Calculated properties

formula  case  method  internuclear separation R(Sr–F) [angstrom]
gaseous SrF⁻  singlet, anion of: strontium monofluoride  ωB97X-D3(BJ)  2.171